First-principles data

r²SCAN+rVV10 predicts that tetragonal BaSbF (space group P4/nmm) has a density of 5.42 g cm⁻³, a formation energy with respect to competing phases of 81 meV atom⁻¹, a cohesion energy of 4.45 eV/atom and an electronic DOS g(E_F) of 0.19 per eV per atom.